Simulation summary

Compound, Case, Theory, Remark, ΔE_el(separated reactants → adduct IM2) [kJ mol⁻¹], Electronic energy of TS2 (2 H transfers) relative to the separated reactants [kJ mol⁻¹]
the aqueous cleavage of the Si-N bond of Si(NHSiH3)(NH2)2-NH2 (a cluster model of silicon nitride) by H3PO4, "3 further explicit waters, etchant at 1 mol/L, associative path", ωB97M-V/SMD//B3LYP-D4, this method missed its lab check, -103.9, -96.2